Calculated properties

HISS run on N_O in low-density a-InGaZnO4 (5.24 g/cm³), at an O site originally bonded to Ga at 1.82 Å, Ga at 1.89 Å, Zn at 2.03 Å (remark: a learned potential made the glass; not checked against measurements, and a related check on crystals missed; a single hole may be bound too weakly; one site in one model) finished: effective two-electron correlation energy (U_eff) = 1.22 eV